[r²SCAN molecular dynamics] InP [F-43m], P primary knock-on atom (PKA), bonded to 4 In, 144-atom cell at 0 K, kicked along [0.75 0.4 1], 54° from pointing at a bonded neighbour, on a line that passes 1.4 Å from the P atom 3.9 Å ahead (remark: not checked against measurements; may be off, as a trajectory didn't conserve energy well; from the kinematics of one head-on collision with a free atom): minimum incident Xe ion energy to transfer the threshold displacement energy (any surviving defect) = 16.8 eV, electron beam energy threshold for any lasting displacement damage = 130 keV
[PBEsol on HSE06 geometries] α-Al2O3, chlorine-for-oxygen substitution adjacent to a nitrogen-for-oxygen substitution, charge +1, spin 1/2, about C1 symmetry, nucleus: O with 4 Al at 1.87 to 1.97 Å, 2.81 Å from the atom with the most spin: isotropic part of the ¹⁷O hyperfine tensor = -3.10 MHz, uniaxial hyperfine constant b of the oxygen-17 nucleus (A∥ = a + 2b) = -3.34 MHz, e²qQ/h for ¹⁷O = 2.29 MHz, Voronoi spin population of the atom = 0.018 electrons
[HSE06 + one-dimensional multiphonon theory] monoclinic HfO2, niobium-for-hafnium substitution adjacent to the hydrogen interstitial, net spin 1 μB at charge +1 and 0 μB at charge 0, in a metastable form at charge +1 (remark: a lower electronic state was found; one vibration describes it poorly; the host also self-traps holes; such values missed their lab check badly, and real capture can be far faster): direct MPE hole capture cross section at 300 K (initial charge 0) = 1.8e-17 cm², direct MPE hole capture cross section at 150 K (initial charge 0) = 2.1e-17 cm², direct MPE hole capture cross section at 450 K (initial charge 0) = 2.1e-17 cm², nonradiative hole capture coefficient at 300 K, direct multiphonon emission, for a centre initially in charge state 0 = 1.2e-10 cm³/s, activation energy of the hole capture cross section near 300 K for charge state 0 = 0.00 eV
[HSE06 on r²SCAN geometries] a-InGaO (In:Ga = 2:1), In atom (bonded to 6 O; 2.44 Å from the defect) at interstitial H (charge +1; as a hydroxyl; nearest metals Ga at 2.3 Å, In at 2.4 Å, Ga at 2.6 Å, In at 3.0 Å and In at 3.4 Å) (remark: such values missed their lab check, which had only other elements; a learned potential made the glass): nuclear quadrupole interaction constant C_Q(¹¹⁵In) = -279 MHz
[r²SCAN ΔSCF on r²SCAN+rVV10 geometries] La2O3(0001) (hexagonal phase, clean surface), O atom (bonded to H and C, and to La of the surface; donating an H bond to O) of intact adsorbed iPrOH, coverage 0.83 per nm² (remark: not checked against measurements; a little less sure, as it converged slowly): ΔBE of O 1s with respect to O bonded to H and C in isolated gas-phase iPrOH = -1.81 eV, final-state (screening) part of the O 1s shift (relative to O bonded to H and C in gaseous iPrOH) = -1.84 eV
[ωB97M-V/SMD//B3LYP-D4] cleavage of the Si–Br bond by water, assisted by H3PO4, in the Si(SiH3)3–Br cluster model of halogen-etched silicon in aqueous solution, 3 further explicit waters, etchant at 1 mol/L, associative path (remark: this method missed its lab check; another of the molecules may react from a side branch more easily; rough, as its top isn't a saddle): Gibbs free energy barrier at 25 °C (largest rise from the reactants or any preceding minimum) = 33.4 kJ mol⁻¹, log10 of the reaction rate per bond in 1/s from the Eyring equation at 25 °C with 1 M etchant = 6.9, Eyring log(k_2/M⁻¹ s⁻¹) per bond at 25 °C and infinite dilution = 6.9
[HISS] β-Ga2O3, zirconium-for-gallium substitution adjacent to a gallium vacancy defect, on the Ga site with 4 O neighbours at a mean 1.84 Å and the Ga site with 4 O neighbours at a mean 1.84 Å, net spin 2 μB at charge +2 and 1 μB at charge +1 (remark: the same atoms are lower as another defect; one charge is never the lowest (negative U); the pair isn't bound at some charges; such values missed their lab check): E_em^vert (e⁻ capture, initial q = +2) = 0.86 eV, Franck-Condon photoionization energy for electron release from charge +1 = 5.32 eV
[HSE06 (relaxed in HSE06)] molecular O2 at an interstitial site in a-Ga-Zn-O (Ga:Zn atomic ratio 5:1), at a site beside a void where it rests at charge 0 as a triplet O2 molecule, with O bonded to no metal, and O bonded to no metal (remark: a learned potential made the glass; not checked against measurements, and a related check on crystals missed; one site in one model): correlation energy U = 0.01 eV
[LAK on r²SCAN geometries] amorphous In-Zn oxide (In:Zn = 1:1), O atom (bonded to 3 In and 1 Zn; to 4 In and 1 Zn without the defect; 3.37 Å from the defect) at an O vacancy (charge +2; the missing O was bonded to 3 In and 1 Zn; nearest metals In at 2.0 Å, Zn at 2.2 Å, In at 2.4 Å, In at 2.5 Å and In at 3.5 Å) (remark: such values missed their lab check; a learned potential made the glass): ¹⁷O C_Q = -2.29 MHz
[HSE06 on r²SCAN geometries] a-GaZnO (Ga:Zn = 1:2), H atom (of a hydroxyl; nearest O at 0.985 and 1.84 Å; its O has Zn at 1.99 Å (which has 4 O), Zn at 2.01 Å (4 O), Zn at 2.03 Å (5 O)) at interstitial H (charge +1; as a hydroxyl; nearest metals Zn at 2.4 Å, Zn at 2.4 Å, Zn at 2.4 Å, Ga at 2.6 Å and Zn at 2.8 Å) (remark: such values missed their lab check, which had only other elements; a learned potential made the glass; includes a lasting rearrangement of the glass): C_Q(²H) = 0.232 MHz, η_Q = 0.03
[G0W0@ωB97X-D3(BJ)//ωB97X-D3(BJ)] gaseous Co(allyl)(CO)2, name: (allyl)dicarbonylcobalt (remark: not checked against measurements): binding energy of occupied level 1 counted down from the HOMO, degenerate levels counted once = 7.1 eV, binding energy of occupied level 2 counted down from the HOMO, degenerate levels counted once = 7.7 eV, binding energy of occupied level 3 counted down from the HOMO, degenerate levels counted once = 8.8 eV, binding energy of occupied level 4 counted down from the HOMO, degenerate levels counted once = 9.3 eV, binding energy of occupied level 5 counted down from the HOMO, degenerate levels counted once = 11.6 eV, binding energy of occupied level 6 counted down from the HOMO, degenerate levels counted once = 13.6 eV
[transition-state theory on RPBE] isolated Mo adatom at the B-type step (triangular microfacet) on Co(0001) (remark: the same calculation in r2SCAN+rVV10 missed its lab check on barriers; the search for paths was incomplete; a saddle lies slightly off the traced path): downhill hop rate across the step edge, per path, 25 °C = 0.73 s⁻¹, downhill hop rate across the step edge, per path, 100 °C = 270 s⁻¹, downhill hop rate across the step edge, per path, 250 °C = 230000 s⁻¹, downhill hop rate across the step edge, per path, 400 °C = 9.6e+06 s⁻¹